DFT results

Task: estimate the r2SCAN on r2SCAN+rVV10 geometries result for an unsupported ultrathin film of alpha-phase Al2O3 (corundum, R-3c) consisting of 12 cation layers parallel to (10-10) (Miller indices refer to a 4.8 × 4.8 × 13.0 Å cell, 3 O per 62 Å² cell on each surface replaced by 2 F each) (remark: not checked against measurements).
Answer: specific surface energy (mean of both faces, relative to the crystal and free HF and H2O at 0 K) 0.4 J/m2, energy relative to the bulk α (corundum, R-3c) phase and free HF and H2O at 0 K 62.5 meV per cation, reaction energy relative to the bare film per O replaced by 2 F, consuming HF and releasing H2O (negative if favorable) -2.574 eV and absolute vacuum-level difference between the two surfaces 0.01 eV

Task: estimate the HSE06 ΔSCF on r2SCAN+rVV10 geometries result for a surface O atom (bonded to H and Si, and to Hf of the adsorbate; 0.2 Å below the adsorbate-free surface's top heavy atom) beside the adsorbed product of the step Al-O-H* + HfCl4 → Al-O-HfCl3* + HCl (earlier: AlMe3 monomer binds at O-H and loses Me as CH4, then H2O replaces the grafted group's Me with OH, releasing CH4 (twice)) on hydroxylated α-cristobalite SiO2(101) (single silanols, 4.9 OH/nm²) (surface coverage 0.61 nm⁻²) (remark: its lab check passed, but had no case like this; the product may have lower forms).
Answer: O 1s BE (vs. E_vac of the adsorbate-free surface, one-point calibration to experiment) 539.62 eV and O 1s CLS relative to the substrate component 1.67 eV

Q: What does HSE06 on r2SCAN+rVV10 geometries give for an m-HfO2 (010) slab in vacuum (P21/c, 6 cation layers) (2-by-1 cell, both faces clean) (remark: not checked against measurements; the k-mesh can miss a band edge)?
A: The VBM depth below the mean vacuum level of the two faces is 9.12 eV, the EA (average of both surfaces) is 3.59 eV and the calculated energy gap (counting any surface states) is 5.5 eV.

Q: What does r2SCAN-D4//ωB97X-D3(BJ) give for gaseous MnI(CO)4 (name: tetracarbonyliodomanganese) (remark: not checked against measurements; the double hybrid and the other functionals disagree)?
A: The vertical ionization energy is 8.60 eV.

Q: What does r2SCAN + T-matrix and Boltzmann transport give for interstitial H in zinc-blende AlP (F-43m) (charge +1, no free-carrier scattering, 1e20 defects/cm³) (remark: this method missed its lab check on dopants that give free carriers; the defect's scattering is probably a little low; rough, as an atom is too loosely held to be harmonic)?
A: The relative lowering of the 300 K lattice thermal conductivity is 63 % and the Δ(1/κ) at 300 K is 16 m K/kW.

Q: What does ωB97M-V/SMD//B3LYP-D4 give for Sn–O bond cleavage in the tin silicate cluster model Sn(OH)3–OSi(OH)3 by HF with H3O⁺ in aqueous solution (via initial addition of the incoming ligand to the metal, 1 M etchant as a preformed complex, 3 added explicit waters) (remark: this method missed its lab check; includes the metal's uptake of water; the metal may hold too few waters; forms with a further bridge, which can be much lower, were left out)?
A: The relative electronic energy of the product complex (separated reactants set to zero) is -161.8 kJ/mol.

Task: estimate the LAK on r2SCAN geometries result for an In atom (bonded to 6 O; 2.57 Å from the defect) at interstitial H (charge +1; as a hydroxyl; nearest metals Zn at 2.3 Å, Zn at 2.6 Å, In at 2.6 Å, In at 2.6 Å and Ga at 2.8 Å) in amorphous In-Ga-Zn oxide (In:Ga:Zn = 5:1:3) (remark: such values missed their lab check, which had only other elements; a learned potential made the glass).
Answer: ¹¹⁵In quadrupolar coupling constant C_Q -156 MHz

Q: What does r2SCAN+rVV10 on rescaled rev-vdW-DF2 geometries give for P adsorbed on Al/Co-terminated CoAl(110) (1.5 P atoms per nm², energetically preferred site) (remark: the same calculation in rev-vdW-DF2 missed its lab check on pure metals; the slab may have a lower magnetic state)?
A: The adsorption energy for PH3(g) + * → P* + 3/2 H2(g) (negative if exothermic) is -1.56 eV.

Task: estimate the PBEsol + dilute-defect thermodynamics with r2SCAN vibrations result for W_i in tetragonal W5Si3 (I4/mcm, no. 140) (most favourable hollow-site position identified, excluding dumbbell configurations) (remark: not checked against measurements).
Answer: base-10 logarithm of the equilibrium number of defects per lattice site at 400 °C in the stoichiometric compound -40.5, lg c_d at thermal equilibrium, 400 °C, +0.2 at.% Si off stoichiometry, c_d per lattice site -42.7 and lg c_d at thermal equilibrium, 400 °C, +0.2 at.% W off stoichiometry, c_d per lattice site -39.4

Task: estimate the r2SCAN meta-GGA result for an In atom (bonded to 5 O; 3.45 Å from the defect) at an O vacancy (charge +2; the missing O was bonded to 1 Ga and 3 Zn; nearest metals Zn at 2.1 Å, Zn at 2.6 Å, Zn at 2.7 Å, Ga at 2.9 Å and In at 3.5 Å) in amorphous InGaZnO4 (remark: not checked against measurements; a learned potential made the glass; without the cell's charged background, about 0.2 eV higher per unit of positive charge; with the core hole its sign may differ).
Answer: initial-state In 1s binding energy relative to the average for indium in the defect-free film -0.02 eV and ΔE_B(In 1s, initial state) with respect to the same site in the defect-free cell 0.13 eV

Task: estimate the r2SCAN with semicore states result for a Ga atom (bonded to 4 O at 1.84 to 1.88 Å) in a-InGaZnO (In:Ga:Zn = 1:1:2) (quenched, defect-free, sample ID 4) (remark: such values missed their lab check; a learned potential made the glass).
Answer: C_Q(⁷¹Ga) -11.8 MHz

Task: estimate the rev-vdW-DF2 result for the reaction PH* → H* + P* on Co/Si-terminated CoSi(100) (remark: this method missed its lab check).
Answer: activation energy from the adsorbed reactant 0.01 eV

Q: What does HSE06 on r2SCAN+rVV10 geometries give for antipolar orthorhombic (Pbca) HfO2 with Te on 3.12% of the cation sites (stress-free, one quasi-random Hf31TeO64 cell) (remark: not checked against measurements)?
A: The highest occupied state relative to that of the ferroelectric Pca2_1 phase (anion alignment) is 0.06 eV and the ΔE_CBM vs polar Pca21 phase (anion alignment) is -0.16 eV.

Task: estimate the r2SCAN+rVV10 result for the reaction MoCl5 → MoCl4* + Cl* at a full inhibitor layer of ethanol (bound by EtOH → C2H5O* + ½ H2; 4.7 per nm²) on bare Cu(111) (1.48 nm² cell) (remark: an unconfirmed saddle; the inhibitors move aside, over an unknown barrier).
Answer: Bader net atomic charge of the reacting Cu at the saddle point 0.14 e, Bader net atomic charge of the reacting Mo at the saddle point 1.47 e and Bader net atomic charge of the reacting Cl at the saddle point -0.58 e

Task: estimate the PBE0-D3(BJ)//ωB97X-D3(BJ) result for the gas-phase dipolar dissociation e⁻ + Ir(C2H4) → C2H4⁺ + Ir⁻ + e⁻ (remark: not checked against measurements).
Answer: 0 K thermochemical limit for the reaction 10.84 eV

Task: estimate the DD-r2SCAN result for Os_Si in 4H-SiC (P63mc, no. 186) (Si_k site, net magnetic moment 2 μB when the charge is +2 and 1 μB when it is +1).
Answer: E(+/2+) - E_VBM 0.51 eV and E_CBM - E(+/2+) 3.00 eV

Q: What does HSE06-D3(BJ)//r2SCAN+rVV10 give for the reaction O-H* + SiH2Cl2 → O-SiH2Cl* + HCl (first ligand exchange) on hydroxylated wurtzite ZnO(0001), with 5.6 bridging OH per nm² (1.08 nm² cell) (remark: r2SCAN+rVV10 missed its lab check on barriers; other bonds change too; the polar slab has an unscreened field; the products lie above the transition state; the saddle covers only part of the step)?
A: The E_a,overall incl. desorption (largest energy increase from any state to a later one) is 1.73 eV.

Q: What does r2SCAN meta-GGA give for Li-Zr co-doped wurtzite GaN with 12.5% Li and 25% Zr on the cation sites (stress-free, Ga30Zr12Li6N48 SQS supercell, one configuration, monodomain) (remark: not checked against measurements)?
A: The 33 component of the piezoelectric stress tensor e is 2.65 C/m², the 31 component of the piezoelectric stress tensor e is -0.47 C/m², the 15 component of the piezoelectric stress tensor e is -0.20 C/m² and the effective piezoelectric stress coefficient e31,f of a clamped film is -2.12 C/m².

Task: estimate the r2SCAN+rVV10 result for tetragonal (P42/nmc) HfO2 with La on 6.25% of the cation sites and F on 3.12% of the anion sites (stress-free, one quasi-random Hf30La2O62F2 cell).
Answer: effective coordination number (ECN) of F 2.7 and average length of bonds to F 2.197 Å

Task: estimate the PBE0-D3(BJ)//ωB97X-D3(BJ) result for the gas-phase dissociative electron attachment e⁻ + HNsBu2 → CH3CH2CH(CH3)NH⁻ + CH3CHCH2CH3 (parent molecule: di-sec-butylamine) (remark: not checked against measurements).
Answer: 0 K thermochemical limit for the reaction 2.60 eV

Q: What does PBEsol on r2SCAN geometries give for Y interstitial in hydrogenated amorphous silicon carbonitride (a-SiCN:H, 39 at.% H) (in the 0 charge state, mean over the most stable site of each cell) (remark: not checked against measurements; the glass is a bond-switching model; the glass settled further in some cells)?
A: The dissolution energy relative to bulk Y is 0.14 eV and the solution energy relative to a free yttrium atom is -4.48 eV.

Q: What does r2SCAN meta-GGA give for substitutional N on the O site in amorphous In-Zn-O (In:Zn = 2:1) (on a threefold O site with In neighbors at 2.09, 2.09 and 2.12 Å in the pristine host, Fermi energy at the conduction band edge, with respect to ½N2 and ½O2) (remark: a learned potential made the glass; not checked against measurements, and a related check on crystals missed; one site in one model; includes a lasting rearrangement of the glass)?
A: The E_form, charge state -1 is 4.75 eV.

Q: What does HSE06 on r2SCAN+rVV10 geometries give for polar orthorhombic (Pca21) HfO2 with uncompensated vacancies on 3.12% of the O sites (stress-free, Hf32O62 cell) (remark: not checked against measurements)?
A: The calculated energy gap (counting any defect levels) is 2.2 eV.

Q: What does PBE0-D3(BJ)//ωB97X-D3(BJ) give for the formation of the SbHBr⁺/Br⁻ ion pair in electron collisions with free SbHBr2 molecules (remark: not checked against measurements)?
A: The 0 K thermochemical limit for the reaction is 7.85 eV.